Computed values

Formula; Symmetry; System; Theory; Remark; Result
Ta-site Au in amorphous Ru37Ta37N26; -; arithmetic mean over sites; DFT-r2SCAN; a learned potential made the glass; "net atomic charge of Au from Bader analysis -0.48 e; Bader volume of Au 19.5 Å3; Au magnetic moment 0.0 μ_B; minimum interatomic distance to Au 2.31 Å"
gaseous SnI3; -; name: tin triiodide; ωB97X-D3(BJ); -; "q_Hirshfeld(Sn) 0.29 e; charge on each iodine atom by Hirshfeld partitioning -0.10 e; Hirshfeld spin on Sn 0.47; Hirshfeld ρ_s per I atom 0.17"
aqueous half-reaction [Mn(NH3)3(H2O)3]³⁺ + e⁻ ⇌ [Mn(NH3)3(H2O)3]²⁺; -; -; r2SCAN-D4/SMD//B3LYP-D4 with no outer waters and a literature proton hydration energy; "the same calculation in ωB97M-V/SMD missed its lab check; the method's mean absolute error on like measurements is 0.26 V"; standard reduction potential on the SHE scale 0.88 V
monoclinic InGaZnO4; P2/m, monoclinic; V_Ga defect, Ga and Zn ordered in rows, charge 0, spin 1/2, about C1 symmetry, nucleus: Ga with 4 O at 1.78 to 1.89 Å, 4.01 Å from the atom with the most spin; DFT-HSE06; "the state is in doubt; the isotropic part lacks core polarization"; "isotropic hf interaction constant a of ⁶⁹Ga -5.24 MHz; dipolar hyperfine coupling T(⁶⁹Ga) (A∥ = A_iso + 2T) 0.45 MHz"